At the DFT (r2SCAN) level, zincblende beryllium selenide (space group #216) (remark: signs depend on the cell's orientation) shows a r41^ion of 0.80 pm/V. At the DFT (r2SCAN) level, BaSi6N8 (space group #44) (remark: signs depend on the cell's orientation) shows a r33^ion of -0.16 pm/V. According to DFT (r2SCAN), AgCuAl2Se4 (space group I-42m) (remark: signs depend on the cell's orientation) has a r63^ion of 0.25 pm/V and a r41^ion of 0.49 pm/V. According to DFT (r2SCAN), chalcopyrite zinc silicon nitride (remark: signs depend on the cell's orientation) has a r63^ion of 0.28 pm/V. According to DFT (r2SCAN), CuAl3P2Se2 (space group #115) (remark: signs depend on the cell's orientation) has a r51^ion of -0.09 pm/V and a r13^ion of 0.24 pm/V. According to DFT (r2SCAN), zincblende GeSi (remark: signs depend on the cell's orientation) has a r41^ion of -0.06 pm/V. At the DFT (r2SCAN) level, Zn2PN3 (space group #36) (remark: signs depend on the cell's orientation) shows a r23^ion of -0.08 pm/V. According to DFT (r2SCAN), silver aluminum sulfide (AgAl5S8) (space group #216) (remark: signs depend on the cell's orientation) has a r41^ion of 0.23 pm/V. At the DFT (r2SCAN) level, Zn4OS3 (space group #215) (remark: signs depend on the cell's orientation) shows a r41^ion of 0.05 pm/V. At the DFT (r2SCAN) level, Al5O3N3 (space group #25) (remark: signs depend on the cell's orientation) shows a r51^ion of 0.54 pm/V and a r33^ion of -0.15 pm/V. At the DFT (r2SCAN) level, NaAlP2S6 (space group Fdd2) (remark: signs depend on the cell's orientation) shows a r42^ion of 0.08 pm/V. At the DFT (r2SCAN) level, gallium aluminum nitride (GaAl3N4) (space group #215) (remark: signs depend on the cell's orientation) shows a r41^ion of 0.72 pm/V.